Simulation summary

## LiSr2Mg3 (space group P63/mmc), wavelength: 300, thickness: 10
PBE results
minimum plasma frequency over polarization directions: 3.74 eV
reflectivity R(λ = 300 nm): 52 %
Q_LSP (−ε′/ε″) at 300 nm: 1.01
L* value: 88
a*: 4
CIELAB b*: 10

## rhombohedral TiSiN2F (space group R3m)
r²SCAN+rVV10 results
minimum plasma frequency over polarization directions: 0.13 eV
solar absorptivity of a planar surface: 68 %
Q_LSP (−ε′/ε″) at 633 nm: 0.00
reflectivity R(λ = 633 nm): 6 %

## tetragonal BiBaLiTe (space group I4/mmm)
r²SCAN+rVV10 results
minimum plasma frequency over polarization directions: 0.07 eV
solar absorptivity of a planar surface: 50 %
Q_LSP (−ε′/ε″) at 633 nm: 0.00
reflectivity R(λ = 633 nm): 42 %

## rhombohedral Ga2Hg3Ag12Mg3 (space group R32), wavelength: 633, thickness: 10
PBEsol results
minimum plasma frequency over polarization directions: 3.81 eV
median-to-maximum ratio of the plasma frequencies along the three principal axes: 0.92
reflectivity R(λ = 633 nm): 80 %
Q_LSP (−ε′/ε″) at 633 nm: 1.26
L* value: 92
a*: -1

## trigonal Sc2NCl2 (space group P-3m1)
r²SCAN+rVV10 results
minimum plasma frequency over polarization directions: 0.54 eV
solar absorptivity of a planar surface: 63 %
Q_LSP (−ε′/ε″) at 633 nm: 0.00
reflectivity R(λ = 633 nm): 17 %

## hexagonal CuZr2P2 (space group P6_3/mmc), wavelength: 633, thickness: 10
PBEsol results
minimum plasma frequency over polarization directions: 4.46 eV
median-to-maximum ratio of the plasma frequencies along the three principal axes: 0.87
reflectivity R(λ = 633 nm): 50 %
Q_LSP (−ε′/ε″) at 633 nm: 0.00
L* value: 76
a*: 0.00

## trigonal Zr19Al5N24 (space group P3m1)
r2SCAN results
minimum plasma frequency over polarization directions: 0.01 eV
solar absorptivity of a planar surface: 16 %
Q_LSP (−ε′/ε″) at 800 nm: 8.17
reflectivity R(λ = 800 nm): 95 %
visible light transmittance of a film 10 nm thick: 75 %
variation of reflectance R with polarisation at 800 nm: 2 points

## rhombohedral ZrHCl (space group R-3m)
r²SCAN+rVV10 results
minimum plasma frequency over polarization directions: 1.01 eV
solar absorptivity of a planar surface: 56 %
Q_LSP (−ε′/ε″) at 633 nm: 0.00
reflectivity R(λ = 633 nm): 32 %

## cubic Sn3Ca (space group Pm-3m), wavelength: 633, thickness: 10
PBE results
minimum plasma frequency over polarization directions: 4.87 eV
reflectivity R(λ = 633 nm): 86 %
Q_LSP (−ε′/ε″) at 633 nm: 2.00
L* value: 93
a*: -1
CIELAB b*: 5

## monoclinic CdSb7As (space group Cm), wavelength: 633, thickness: 10
r²SCAN+rVV10 results
minimum plasma frequency over polarization directions: 0.95 eV
reflectivity R(λ = 633 nm): 66 %
Q_LSP (−ε′/ε″) at 633 nm: 0.07
L* value: 86
a*: 1
CIELAB b*: -5

## tetragonal InMg2 (space group I4_1/amd), wavelength: 300, thickness: 10
PBEsol results
minimum plasma frequency over polarization directions: 5.81 eV
reflectivity R(λ = 300 nm): 88 %
Q_LSP (−ε′/ε″) at 300 nm: 4.94
L* value: 95
a*: 0.00
CIELAB b*: -1

## cubic IrReP (space group F-43m), wavelength: 450, thickness: 10
PBEsol results
minimum plasma frequency over polarization directions: 8.22 eV
reflectivity R(λ = 450 nm): 53 %
Q_LSP (−ε′/ε″) at 450 nm: 0.56
L* value: 90
a*: -6
CIELAB b*: 22